Calculated properties

Task: estimate the r2SCAN+D3(BJ) result for bromine at the iodine position (Br_I) in β-cuprous iodide (P-3m1) (1-in-18 replacement).
Answer: lattice constant a 4.086 Å, lattice constant c 7.184 Å, mean distance from the doped site to its 4 nearest neighbours 2.550 Å and change in volume per atom -0.757 %

Task: estimate the PBEsol result for the (11-20) surface of FrZnAs (P-6m2) (4.2 Å film).
Answer: surface energy 0.30 J/m2

Task: estimate the HSE06 result for a neutral zinc vacancy (V_Zn) in ZnNi2La2 (Immm) (30-atom cell, chemical potentials of the pure elements) (remark: doubtful: it includes the strain energy of another functional's geometry).
Answer: formation energy 1.70 eV

Task: estimate the r2SCAN+SOC result for a neutral iridium vacancy (V_Ir) in Al3RhIr2Zr3 (P31m) (27-atom cell, chemical potentials of the pure elements) (remark: doubtful: it includes the strain energy of another functional's geometry).
Answer: formation energy 2.89 eV

Q: What does HSE06 give for the (11-20) Hf3ZrC2Sn2 surface (P3m1) (film thickness 5.0 Å)?
A: The work function is 3.36 eV.

Q: What does PBEsol give for AgMo5 (C2/m)?
A: The density of states within about 0.2 eV of the Fermi level is 0.649 states/eV per atom, the shear modulus (Hill average) is 95.18 GPa, the Young's modulus (Hill average) is 253.4 GPa, the Poisson's ratio (Hill average) is 0.331, the longitudinal speed of sound in a polycrystal is 6.003 km/s and the transverse speed of sound in a polycrystal is 3.015 km/s.

Q: What does PBEsol give for an isolated sheet of AlInSe3 (remark: doubtful)?
A: The ionization energy is 6.16 eV.

Q: What does PET-OMat-S (machine-learned potential) give for a neutral nitrogen vacancy (Vac_N) in V2TiN (P4/nmm) (32-atom cell, chemical potentials of the pure elements)?
A: The formation energy is 3.46 eV.

Q: What does HISS give for the (010) surface of La3FeAu (C2/m) (5.7 Å film) (remark: doubtful: it includes the strain energy of another functional's geometry)?
A: The surface energy is 1.06 J/m2.

Q: What does TM give for calcium at the magnesium position (Ca_Mg) in ZrHf2Mg (P4mm) (1-in-9 replacement)?
A: The density of states within about 0.4 eV of the Fermi level is 0.949 states/eV per atom.

Q: What does r2SCAN+rVV10 give for a neutral Si vacancy (site 4 of 5) in GeSi5 (P-6m2) (48-atom cell, Ge-rich) (remark: doubtful: the cell, or its vacuum, may be too small for this result)?
A: The formation energy is 2.98 eV.

Q: What does HSE12s give for Pd11SiIn4 (Cm) (near configuration) (remark: doubtful: it includes the strain energy of another functional's geometry)?
A: The interaction energy of the pair (negative for attraction) is -0.835 eV.

Task: estimate the HSE06 result for lithium at the zinc position (Li_Zn) (4-fold site) in Zn3AgAu4Ba2 (C222) (1-in-9 replacement).
Answer: density of states within about 0.4 eV of the Fermi level 0.337 states/eV per atom

Q: What does HSE06+D3(BJ) give for an isolated sheet of AcFBrI (R3m) (3 ML) (remark: doubtful)?
A: The ionization energy is 7.13 eV.

Q: What does r2SCAN give for chlorine at the carbon position (Cl_C) (site 2 of 3) in Ti8C5 (R-3m) (doped with 5% chlorine)?
A: The lattice constant a is 6.166 Å, the lattice constant c is 14.93 Å, the mean distance from the doped site to its 6 nearest neighbours is 2.329 Å and the change in volume per atom is 2.002 %.

Task: estimate the r2SCAN+D3(BJ)-ATM result for Re substituting for Al (4-fold site) in θ-Al2O3 (C2/m) (1 in 12) (remark: doubtful).
Answer: computed widest gap near the Fermi level 2.177 eV
As measured, undoped Al2O3 (θ, C2/m) has a band gap of 7.4 eV.

Task: estimate the vdW-DF3-opt1 result for the (110) Pd2ScY surface (Fm-3m) (film thickness 9.5 Å) (remark: doubtful: it includes the strain energy of another functional's geometry).
Answer: surface energy 1.25 J/m2

Task: estimate the LDA result for NbCa5N4F2 (Amm2).
Answer: density of states within about 0.4 eV of the Fermi level 0.205 states/eV per atom

Q: What does PBEsol give for TaZr4N4 (I4/m)?
A: The lowest optical phonon at the zone centre (negative if imaginary) is 152.3 cm⁻¹.

Q: What does LDA give for an isolated sheet of TiZr3S8?
A: The electron affinity is 5.83 eV.

Task: estimate the PET-OMat-S (machine-learned potential) result for In3AlRh2Ir2Fe4Hf4 (Fmm2).
Answer: transverse speed of sound in a polycrystal 2.600 km/s and elastic Debye temperature 344.2 K

Q: What does r2SCAN+D3(BJ) give for a neutral interstitial copper atom (Cu_i) in ZrCl2I2 (P2/c) (30-atom cell, chemical potentials of the pure elements) (remark: doubtful: the run may have ended in a false, metastable or unconverged electronic or spin state)?
A: The formation energy is 1.17 eV.

Q: What does PET-OMat-S (machine-learned potential) give for the (11-20) LiNbO3-type ReLiO3 surface (film thickness 10.1 Å)?
A: The surface energy is 1.13 J/m2.

Task: estimate the GAM result for the (100) Sc4SiTe3 surface (I4/mmm) (film thickness 8.5 Å) (remark: doubtful: it includes the strain energy of another functional's geometry).
Answer: surface energy 0.24 J/m2